r2SCAN+U+rVV10 gives FeCsGeO4 (space group P6_3, hexagonal) a mass density of 4.33 g/cc and a ΔE vs. competing phases of 10 meV atom⁻¹. r2SCAN+D3 predicts that Bi3Te3BrCl2 (space group P31m, trigonal) has a net magnetization of 0.00 Bohr magnetons per atom. r2SCAN gives PbMg5 (space group R-3m, rhombohedral) a net magnetization of 0.00 Bohr magnetons per atom. HSEsol predicts that AlNaTe2 (space group P3_121, trigonal) has a computed direct gap Eg^dir of 2.94 eV and a mass density of 3.94 g/cc. r2SCAN predicts that AcAuSn (space group P63mc) has a volume of 29.0 Å³ per atom. PBE predicts that Mg3Tm (space group P6_3/mmc, hexagonal) has a mass density of 4.05 g/cc, a ΔE vs. competing phases of 14 meV atom⁻¹ and a density of states at the Fermi energy of 0.94 per eV per atom. r2SCAN predicts that U5N4F (space group P-1, triclinic) has a mass density of 14.05 g/cc, a ΔE vs. competing phases of 153 meV atom⁻¹, a cohesive energy (E_coh) of 6.33 eV/atom and a density of states at the Fermi energy of 0.69 per eV per atom. r2SCAN+U+rVV10 gives Tl8Co3Cl14 (space group C2) a volume of 26.5 Å³ per atom. r2SCAN+rVV10 gives CaSnP2Se6 (space group P21) a formation enthalpy of -0.67 eV/atom. r2SCAN+rVV10 predicts that vanadium(II) chloride (VCl2) (space group Fd-3m, cubic) has a formation enthalpy of -1.77 eV/atom. Measurements on VCl2 (CdI2 type, P-3m1) find a formation enthalpy of -110 kcal/mol (298 K). PBE gives Zn3Cs2Se4 (space group Ibam, orthorhombic) a volume of 30.0 Å³ per atom. RPBE against the same mixture gives BaLi2Cl4 (space group I-42m, tetragonal) (compare: mixture) a RPBE energy relative to the mixture of competing phases of 102 meV atom⁻¹.